DFT results

## alpha-Al2O3 in R-3c, interstitial H next to interstitial H, charge -1, spin 1/2, about C1 symmetry, nucleus: Al with 6 O at 1.87 to 2.00 Å and 1 H at 1.91 Å, 1.91 Å from the atom with the most spin
PBEsol on HSE06 geometries results
remark: this charge is never the stable one
quadrupole coupling eQVzz/h of ²⁷Al: -2.35 MHz
net spin on the atom (in its Voronoi cell): 0.008 electrons